Simulation summary

Q: What does DFT-r2SCAN give for diffusion of self-interstitial Ir in the plane of the Σ3 (112)/[1-10] symmetric tilt GB in IrAl (CsCl prototype) (remark: not checked against measurements)?
A: The migration barrier in the easiest direction minus the bulk's, plus the segregation energy is -2.05 eV.

Task: estimate the DFT-r2SCAN result for diffusion of the Si self-interstitial along the (114)[1-10] symmetric tilt grain boundary in C11b MoSi2 (remark: not checked against measurements).
Answer: migration barrier in the easiest direction minus the bulk's, plus the segregation energy -3.21 eV

Task: estimate the RPBE result for diffusion of the pair of substitutional Ge and a vacancy on Si sites along the (114)[1-10] symmetric tilt grain boundary in C11b WSi2 (remark: not checked against measurements; may be too low, as the bulk's cell is small).
Answer: migration barrier in the easiest direction minus the bulk's, plus the segregation energy -1.26 eV